DFT results

CuI (F-43m), in shear on (111) along [11-2], other stresses relaxed by r2SCAN meta-GGA -> true shear stress (at 1.4% shear strain) 0.17 GPa, true shear stress (at 3.5% shear strain) 0.39 GPa, true shear stress (at 7% shear strain) 0.73 GPa, true shear stress (at 10.5% shear strain) 1.03 GPa, true shear stress (at 14% shear strain) 1.29 GPa, true shear stress (at 17.5% shear strain) 1.50 GPa